Crystal, System, Method, Remark, Shortest Ru-Ru bond distance [Å], Largest bonded Ru–Ru distance [Å], Ru–C(ads) bond length [Å], Ru–Hf(ads) bond length [Å]
bare Ru(0001), "surface Ru atom (bonded to 9 Ru, and to C and Hf of the adsorbate; 0.1 Å above the adsorbate-free surface's top heavy atom; one of 2 alike) beside intact adsorbed Hf(MeCp)2Me(OMe), coverage 0.63 per nm²", r2SCAN+rVV10, "partly dissociated, with a bond stretched by over 18%; at best metastable, as a reacted form is lower", 2.62, 2.89, 2.16, 2.67